Simulation summary

Q: What does r²SCAN+rVV10 give for La3AgN (space group Cmcm)?
A: The permittivity at 633 nm (ε1) is -5.9 and the permittivity at 633 nm (ε2) is 11.

Task: estimate the r²SCAN result for V5Ru4Pt (space group P4/mmm).
Answer: states at Fermi level with spin-orbit coupling 0.86 per eV per atom and cohesive energy with spin-orbit coupling 5.59 eV/atom

Task: estimate the HSE06 result for C13H12CuN2O8 (space group P-1).
Answer: calculated band gap 3.86 eV

Q: What does r²SCAN+U give for TlCrF4 (space group C2/c)?
A: The Neel temperature is 12 K, the mean field temperature is 25 K and the Curie Weiss temperature is -22 K.

Task: estimate the r²SCAN+rVV10 result for Cu2PdTe6 (space group P-31m).
Answer: field gradient Vzz (Cu) 0.43 ×10²¹ V/m², field gradient's asymmetry (Cu) 0.00, quadrupole coupling size (Cu) 2.27 MHz, highest NQR line (Cu) 1.14 MHz, field gradient Vzz (Pd) 1.58 ×10²¹ V/m² and field gradient's asymmetry (Pd) 0.00

Q: What does r²SCAN+rVV10 give for CuAlSe2 (space group P42/m)?
A: The quadrupole coupling size (Al) is 1.89 MHz, the highest NQR line (Al) is 0.568 MHz, the field gradient Vzz (Se) is -4.40 ×10²¹ V/m² and the field gradient's asymmetry (Se) is 0.51.

Task: estimate the r²SCAN result for HfZrNiSi2 (space group C2/m).
Answer: mean Bader basin volume (Hf) 15.0 Å³, mean Bader basin volume (Zr) 13.7 Å³, mean Bader basin volume (Ni) 14.2 Å³ and mean Bader basin volume (Si) 17.8 Å³

Q: What does r²SCAN give for Sc6AsS4 (space group Cmcm)?
A: The electrons per atom (filled shells, S 3p) is 4.7 and the band centre from the Fermi level (filled shells, S 3p) is -5.54 eV.

Q: What does r²SCAN give for RaMgCr2O8 (space group P-3m1)?
A: The formation energy is -2.41 eV/atom.

Q: What does r²SCAN give for Li2MgPuS4 (space group P2/m)?
A: The volume is 19.2 Å³/atom.

Q: What does r²SCAN+rVV10 give for La3Rh3Bi4 (space group I-43d)?
A: The electrons per atom (filled shells, La 5d) is 2.1, the band centre from the Fermi level (filled shells, La 5d) is -2.23 eV, the electrons per atom (filled shells, La 4f) is 0.2, the band centre from the Fermi level (filled shells, La 4f) is -1.66 eV, the electrons per atom (filled shells, Rh 4d) is 8.4 and the band centre from the Fermi level (filled shells, Rh 4d) is -2.17 eV.

Task: estimate the r²SCAN+rVV10 result for CdIn2Cl2F2 (space group C2/m).
Answer: electrons per atom (filled shells, Cl 3p) 5.6, band centre from the valence band top (filled shells, Cl 3p) -2.88 eV, electrons per atom (filled shells, F 2p) 5.6 and band centre from the valence band top (filled shells, F 2p) -4.77 eV

Task: estimate the r²SCAN shifted to the HSE06 gap result for MgSiAsP (space group I212121).
Answer: refractive index at long wavelengths 2.85, electronic permittivity 8.12, refractive index at 589 nm 3.15, birefringence at long wavelengths 0.034, birefringence at 589 nm 0.073 and onset of direct absorption at 1 per μm 2.68 eV

Task: estimate the r²SCAN+rVV10 result for Tl3CmCl6 (space group P21/c).
Answer: electrons per atom (filled shells, Tl 6s) 1.9, band centre from the valence band top (filled shells, Tl 6s) -3.05 eV, electrons per atom (filled shells, Tl 6p) 0.7, electrons per atom (filled shells, Cm 6d) 1.7, electrons per atom (filled shells, Cm 5f) 7.1 and band centre from the valence band top (filled shells, Cm 5f) -1.63 eV

Q: What does r²SCAN+rVV10 give for Th2PuSe3 (space group P-3m1)?
A: The states at the Fermi level is 0.71 per eV per atom.

Q: What does r²SCAN+rVV10 give for Fr4CrPo4 (space group I-42m)?
A: The sizes of spin moments (with spin-orbit coupling, Cr) is 3.12 μB.